Calculated properties

Compound  Symmetry  Case  Functional  Remark  Result
InGa3Te3Se  P3m1  Hg substituting for Ga (site 1 of 3), 1 in 12  B3PW91  doubtful  net spin moment of the cell 0.500 μB; largest spin moment on one atom 0.051 μB
BaPdGa6  P4/mmm  Cu substitutional on Pd (Cu_Pd), on 1 of 4 sublattice sites  r²SCAN  -  substitution energy 1.14 eV
ZrAuCu  P-6m2  -  r2SCAN+SOC  doubtful: it includes the strain energy of another functional's geometry  formation energy -0.43 eV per atom
Ca3Pt2Ga9  C2/m  neutral Ca vacancy (V_Ca) (12-fold site), 28-atom simulation cell, with respect to the elemental phases  r2SCAN+SOC  doubtful: it includes the strain energy of another functional's geometry  formation energy 2.27 eV
Mg5Pd  P31m  Ni substituting for Pd, 1 in 12  PBEsol  -  substitution energy 1.52 eV
Cd3ZnS3Se  Amm2  Au substitutional on Cd (Au_Cd) (next to 2 S and 2 Se), on 1 of 12 sublattice sites  HSE06  -  calculated widest gap near the Fermi level 0.871 eV; calculated gap between filled and empty levels 0.433 eV; net spin moment of the cell 1 μB; largest spin moment on one atom 0.246 μB
NbPtSi  Pnma  (001) surface plane, film thickness 14.7 Å  HSE12  -  density of states within about 0.2 eV of the Fermi level 0.427 states/eV per atom
Ag11CuSn3Sb  Pmm2  neutral Ag vacancy (site 6 of 6), 32-atom cell  HSE06  -  density of states within about 0.4 eV of the Fermi level 0.247 states/eV per atom
LaCuIrGe2  I-4m2  Co substitutional on Ir (Co_Ir), on 1 of 5 sublattice sites  r²SCAN  -  lattice constant a 4.234 Å; lattice constant c 10.32 Å; mean distance from the doped site to its 4 nearest neighbours 2.438 Å; change in volume per atom -0.542 %
Ba3SiGe2O9  R-3m  -  r²SCAN  -  elastic constant C33 353.1 GPa; elastic constant C44 61.51 GPa; energy of mixing from BaSiO3 and BaGeO3 in the R-3m structure -23.32 meV/atom; Poisson's ratio (Hill average) 0.250; longitudinal speed of sound in a polycrystal 6.181 km/s; transverse speed of sound in a polycrystal 3.567 km/s
AgAuCl4  -  neutral Cl-on-Au antisite (Cl_Au) in a sheet, 36-atom supercell  HSE06  -  height between the outermost atoms 2.975 Å; mean outward shift of the defect site's first shell of neighbours -0.016 Å; largest shift of a host atom 0.095 Å
UIr2  Fd-3m  Y substitutional on U (Y_U), on 1 of 8 sublattice sites  HSE06  -  density of states within about 0.4 eV of the Fermi level 0.748 states/eV per atom; spin polarisation near the Fermi level 18.31 %; largest spin moment on one atom 2.081 μB
Hf5Mn4Ga  P4/mmm  (110) surface plane, film thickness 8.9 Å  HSE06  doubtful: the cells may differ in a second way, such as a distortion that only some of them made, so their differences needn't come from the stated change  work function 4.33 eV
CaSn2Te3  P-3m1  -  PBEsol  -  bulk modulus 44 GPa
RuCoPbO6  P312  neutral O vacancy, 27-atom cell  HSE06  -  density of states within about 0.4 eV of the Fermi level 0.122 states/eV per atom; spin polarisation near the Fermi level 48.41 %; net spin moment of the cell 5.336 μB; largest spin moment on one atom 1.456 μB
Sc4Co3Zn  P4/mmm  -  r²SCAN  -  lattice constant a 3.179 Å; lattice constant c 12.91 Å
WSb2S  C2/m  (010) surface plane, film thickness 4.8 Å  HSE06  doubtful: it includes the strain energy of another functional's geometry  surface energy 0.81 J/m²
Y4SiGeS2  I-4m2  (100) surface plane, film thickness 11.3 Å  PBEsol  -  density of states within about 0.2 eV of the Fermi level 0.259 states/eV per atom
Sc4SiSe3  I4/mmm  -  r²SCAN  -  formation energy -1.64 eV per atom
WVO4  I4_1md  (110) surface plane, film thickness 9.4 Å  r²SCAN  -  mean distance to the nearest neighbour 1.886 Å; distance between the film's outermost nuclei 9.598 Å; shortest distance between two atoms 1.807 Å
B4PAsSb2  R3m  (11-20) surface plane, film thickness 3.5 Å  r²SCAN  -  mean distance to the nearest neighbour 1.985 Å; distance between the film's outermost nuclei 2.426 Å; shortest distance between two atoms 1.834 Å
Ti3Fe2Pd  -  (110) surface slab, roughly 8 angstroms thick, using the ordered phase's crystallographic axes  AM05  -  work function 3.82 eV
Sc4RuCu2Ga  R-3m  neutral Ga-on-Sc antisite (next to 4 Cu, 1 Ga, 3 Ru and 6 Sc), 32-atom cell  TM  -  density of states within about 0.4 eV of the Fermi level 0.601 states/eV per atom
CaCu6Si2  P4/mmm  -  PBEsol  -  density of states within about 0.4 eV of the Fermi level 0.298 states/eV per atom
CoPt3Ni2  C2/m  (100) surface, 19.4 Å film  LDA  doubtful: it includes the strain energy of another functional's geometry  surface energy 2.45 J/m²
B2 RuSi  -  Cd substitutional on Si (Cd_Si), on 1 of 16 sublattice sites  r2SCAN+rVV10  -  density of states within about 0.4 eV of the Fermi level 0.157 states/eV per atom
TiSTe  R-3m  2D sheet, 2L  r2SCAN+D3(BJ)  -  mean distance to the nearest neighbour 2.529 Å; height between the outermost atoms 9.766 Å; mean spacing of the layers 6.907 Å
Sr2Ca3LaTe6  C2/m  neutral Te vacancy (V_Te) (next to 3 Ca and 3 Sr), 36-atom supercell  r²SCAN  -  density of states within about 0.4 eV of the Fermi level 0.323 states/eV per atom
scheelite-type BaWO4  -  Ga substitutional on W (Ga_W), on 1 of 8 sublattice sites  PBEsol  -  net spin moment of the cell 3 μB; largest spin moment on one atom 0.589 μB
Sn2Pt2SSe7  Cm  2D sheet, 1 ML  r2SCAN+rVV10  -  calculated band gap 1.10 eV
ZrNb4VN6  R3  neutral Nb-on-Zr antisite (Nb_Zr), 48-atom simulation cell, with respect to the elemental phases  r2SCAN-L  doubtful: it includes the strain energy of another functional's geometry  formation energy 0.93 eV
rhombohedral LaAlO3  -  W substitutional on La (W_La), on 1 of 8 sublattice sites  PBEsol  -  net spin moment of the cell 3 μB